First-principles data

tetragonal Ca2NiO2Cl2 (I4/mmm) was studied in r2SCAN+U+rVV10, where its largest atomic moment equals 1.60 μB, its magnetisation equals 0.00 T and its lead of parallel spins over the best other order equals -126 meV per magnetic atom.